Formula, System, Method, Remark, E(0/-2) − E_V in terms of the 4H-SiC valence band edge [eV]
an O vacancy near the interface of nitrided SiO2 on 4H-SiC(11-20), "0.6 Å into the amorphous SiO2 from interface 1, at a site bonded to 2 Si", TASK, one site in one model; one charge is only metastable; the defect moves or rebonds away from this site; the same calculation in HSE06 missed its lab check, 3.83